First-principles data

BaMg3O4 (Cmmm) by TM → computed direct band gap 2.368 eV